First-principles data

| formula | space group | theory | enthalpy of formation [eV per atom] | experiment |
|---|---|---|---|---|
| NaCl-type CdTe | - | r2SCAN+rVV10 | -0.40 | CdTe (F-43m): formation enthalpy = -92.5 kJ/mol (single crystal, 298 K) |
| Ba₂Be₂ZrO₆ | R-3m, #166 | r2SCAN | -3.21 | - |
| AgGa₂Si₂AsP₄ | C2, #5 | r2SCAN | -0.25 | - |
| TiFe₆Co | I4/mmm, #139 | r2SCAN | -0.11 | - |
| CuMgO₂ | Cmme, #67 | r2SCAN+U | -1.90 | - |
| AcBiO₄ | I4₁/amd, #141 | r2SCAN | -1.88 | - |
| Ir6Zn2B | Fm-3m | r2SCAN | -0.08 | - |
| Na₄CdP₂ | Pmn2₁, #31 | r2SCAN+rVV10 | -0.42 | - |
| HfCl | P4/nmm, #129 | r2SCAN+D4 | -1.15 | - |
| Cu₂MgO₄ | I4₁/amd, #141 | r2SCAN+U | -1.23 | - |
| NiCrTiS₄ | Imma, #74 | r2SCAN | -1.12 | - |
| Sc3ON | Fddd | r2SCAN | -2.17 | - |
| CuAl2-type FeSn₂ | - | r2SCAN | 0.12 | - |
| LuS2 | C2/m | vdW-DF3-opt2 | -1.70 | - |
| Ag₃Cd₂In | P2/c, #13 | r2SCAN | -0.06 | - |
| Mn3Ta2O8 | C2/c | r2SCAN+U | -2.70 | - |
| In₂GaO₄ | Fd-3m, #227 | r2SCAN | -1.64 | - |
| ReIr2 | P63/mmc | r2SCAN+rVV10 | -0.17 | - |
| TlScTi7O16 | P1 | r2SCANh | -3.22 | - |
| Ni₂CrWO₈ | P2, #3 | r2SCAN | -1.74 | - |
| Hf₃V₄N₈ | P6₃/mmc, #194 | r2SCAN | -1.46 | - |
| ScWB₄ | Pbam, #55 | r2SCAN | -0.61 | - |
| WBO₄ | Amm2, #38 | r2SCAN+U | -2.21 | - |
| BaCa₂Bi₃ | Pmmm, #47 | rev-vdW-DF2 | -0.83 | - |